Calculated properties

When C4H9N9O5 in P-1 is calculated with r2SCAN+rVV10, the calculated least direct gap is 1.83 eV.
When Ag2Au5Sb in Cmmm is calculated with r2SCAN, the mean interband ε2 from 800 to 2500 nm is 57.